Computed values

## gas-phase dissociative ionization e⁻ + Sn(iPr) → Sn + iPr⁺ + 2 e⁻
r²SCAN-D4//ωB97X-D3(BJ) results
remark: not checked against measurements; an atom's spin-orbit lowering may be too small
0 K thermochemical threshold energy: 9.10 eV

## near-interfacial V_O in an amorphous HfO₂/Al₂O₃ bilayer, both layers amorphous, z = 0.5 Å into a-Al₂O₃ (z = 0 at interface 2), bonding neighbors: 2 Al, 1 Hf
HISS results
remark: one site in one model; a metastable level in HSE06; the same calculation in HSE06 missed its lab check
defect level (+1/0) above E_V of a-HfO₂: 3.45 eV

## N-doped 4H-SiC (P6₃mc, 1.0×10²¹ cm⁻³, 2.08% of Si sites substituted), periodic supercell, dopant charge state q = 0, h site next to 4 C, undoped r2SCAN cell parameters, site point group 3m, SOC not included
HSE06 on r²SCAN geometries results
remark: not checked against measurements; another form is close in energy, and other methods may prefer it
calculated majority-spin in-gap impurity band centroid above the valence band edge: 0.96 eV
calculated in-gap impurity band minimum above the VBM (majority spin): 0.93 eV
calculated majority-spin in-gap impurity band maximum above the valence band edge: 0.96 eV
in-gap impurity band filling (majority spin): 100 %
N character of the majority-spin in-gap impurity band: 33 %
weight on the first coordination shell of N of the majority-spin impurity band (IB) within the bandgap: 33 %

## InGaZnO₄ in the amorphous phase, O atom (neighbours Ga at 1.80 Å (which has 4 O), Zn at 1.93 Å (4 O), In at 2.15 Å (4 O); 3.04 Å from the defect) at an O vacancy (charge +1; the missing O was bonded to 2 In, 1 Ga and 1 Zn; nearest metals In at 2.0 Å, Zn at 2.2 Å, Ga at 2.3 Å, In at 2.8 Å and Zn at 3.2 Å)
r2SCAN results
remark: not checked against measurements; a learned potential made the glass; it may ionize in a larger cell; this form is never the stable one in HSE06
Fermi contact coupling A_iso of ¹⁷O: -72.4 MHz
¹⁷O hyperfine tensor eigenvalue closest to zero: -62.5 MHz
oxygen-17 principal hyperfine parameter A of intermediate magnitude: -62.8 MHz
largest-magnitude principal value of the ¹⁷O hyperfine tensor: -91.9 MHz

## amorphous mixed oxide of indium, gallium and zinc in the atomic proportions 2:1:1, O atom (bonded to 3 In; 1.53 Å from the defect) at interstitial H (charge +1; as a hydroxyl; nearest metals Zn at 2.4 Å, Ga at 2.5 Å, In at 2.6 Å, In at 2.7 Å and In at 2.7 Å)
r2SCAN results
remark: not checked against measurements; a learned potential made the glass; without the cell's charged background, about 0.2 eV higher per unit of positive charge; with the core hole its sign may differ
O 1s binding energy shift in the initial-state approximation, relative to the O mean in the pristine film: -0.04 eV
defect-induced initial-state shift in the O 1s binding energy of the same atom: 0.54 eV

## clean Ta(110), aniline adsorbed, lateral cell area: 1.23 nm²
r²SCAN+rVV10 results
shortest C–Ta distance between the molecule and the surface (C in the molecule, Ta in the surface): 2.32 angstrom
shortest N–Ta distance between the molecule and the surface (N in the molecule, Ta in the surface): 2.31 angstrom
maximum C-C bond elongation in the molecule upon adsorption: 5 %
Q_Bader(adsorbate): -1.30 e

## the gas-phase dissociative electron attachment e⁻ + FeI2(CO) → FeI(CO)⁻ + I
r²SCAN-D4//ωB97X-D3(BJ) results
remark: not checked against measurements
0 K thermochemical threshold energy: 0.59 eV

## gas-phase dissociative electron attachment e⁻ + Zn(Me-amd)2 → Zn(Me-amd) + Me-amd⁻, Me-amd: N,N'-dimethylacetamidinato
r²SCAN-D4//ωB97X-D3(BJ) results
remark: not checked against measurements
0 K thermochemical threshold energy: 1.92 eV